Computed values

1. 2H-Si₀.₅Ge₀.₅(112̄0) slab, 11.9-Å-thick slab passivated with hydrogen: DFT-PBEsol calculated smallest direct gap 1.365 eV